ordered Mg0.75Zn0.25O (No. 47), Li_Mg center, Wyckoff position 1a at (0, 0, 0), chemical potentials most favourable to the defect by r²SCAN with HSE06 band edges (remark: further charges may be stable) => ΔH_f (E_F = E_VBM + E_g/2) -0.55 eV
Ga4SnO7 (Pmn21), Ga on Sn's site, in the growth that favours it most by r²SCAN with HSE06 band edges => formation energy E_f of the defect with charge +1 for a Fermi level at the top of the valence band -0.33 eV, formation energy E_f of the defect with charge 0 for a Fermi level at the top of the valence band 1.79 eV, formation energy E_f of the defect with charge -1 for a Fermi level at the top of the valence band 4.30 eV
V4BaO9(100) slab (No. 13), top layer a half layer of Ba, then O, from the bulk band edges by HSE => ionization potential (IP) 4.53 eV
chalcopyrite silver gallium diselenide (No. 122), Ag_Ga center, at the chemical potential limit most favorable to the defect by r²SCAN+rVV10 with HSE06 band edges (remark: further charges may be stable) => formation energy E_f of the defect with charge +1 for a Fermi level at the top of the valence band 1.58 eV, formation energy E_f of the defect with charge -1 for a Fermi level at the top of the valence band 1.63 eV, formation energy E_f of the defect with charge -2 for a Fermi level at the top of the valence band 2.67 eV
Ta5Se2 (No. 139) by r²SCAN+rVV10 => calculated band gap of the monolayer 0.00 eV
Cu2O3 (Fdd2), interstitial O by r²SCAN with HSE06 band edges => ZPL position for electron capture by a center of charge +1 1.08 eV, reorganization energy for electron capture by the q = +1 defect 0.97 eV, mean phonon energy ħω for electron capture at q = +1 25 meV, lower-bound estimate of the Huang–Rhys parameter S for electron trapping in charge state +1 39.1, classical ΔE_b for nonradiative electron capture at charge +1 0.00 eV
indium gallium zinc oxide (No. 160), Cd_In center, at the chemical potential limit most favorable to the defect by r²SCAN with HSE06 band edges (remark: further charges may be stable) => formation energy E_f of the defect with charge +1 for a Fermi level at the top of the valence band 2.68 eV, formation energy E_f of the defect with charge -1 for a Fermi level at the top of the valence band 2.83 eV
ZrY2S5(001) slab (No. 62), top layer S, then 3 S by r²SCAN => S surface-atom displacement along the outward normal, referenced to the slab center 0.05 Å
CuGa2AsS2 (I-4m2), N on S's site, in the growth that favours it most by r²SCAN with HSE06 band edges (remark: further charges may be stable) => ΔH_f (E_F = E_VBM + E_g/2) 2.27 eV
InMg2AgS4(001) slab (No. 121), top layer a half layer of AgIn, then 2 S by r²SCAN => γ_avg 0.84 J/m², occupied surface-state energy relative to the VBM 0.66 eV, energy separation of unfilled surface states below the conduction-band bottom 0.34 eV, mean tensile surface stress averaged over in-plane directions 0.0 N/m
Zn3TeS2 (No. 9), S_i center, at the chemical potential limit most favorable to the defect by r²SCAN with HSE06 band edges (remark: further charges may be stable) => formation energy E_f of the defect with charge +2 for a Fermi level at the top of the valence band 2.27 eV, formation energy E_f of the defect with charge 0 for a Fermi level at the top of the valence band 2.82 eV, formation energy E_f of the defect with charge -2 for a Fermi level at the top of the valence band 7.01 eV
PtIrNiTi(001) slab (No. 47), top layer a half layer of NiPt, then TiIr by r²SCAN => Ni magnetic moment (topmost sites, within atomic spheres) 0.69 μ_B